Simulation summary

| Crystal | Symmetry | Case | Functional | Remark | Principal ¹⁰⁷Ag hyperfine value (smallest in size) [MHz] | Principal ¹⁰⁷Ag hyperfine value (middle in size) [MHz] | Principal ¹⁰⁷Ag hyperfine value (largest in size) [MHz] | Core-polarization part of the isotropic ¹⁰⁷Ag hyperfine coupling [MHz] |
|---|---|---|---|---|---|---|---|---|
| ZnGaInO₄ | P2/m | Ag at the Ga position (Ag_Ga), Ga and Zn ordered in rows, charge -1, spin 1/2, about Cs symmetry, nucleus: Ag with 5 O at 2.09 to 2.23 Å, part of the defect and with the most spin | HSE06 | transition-metal guests' couplings missed their lab check; the orbital term is left out, and may be large | 15.8 | 120 | 128 | 20.1 |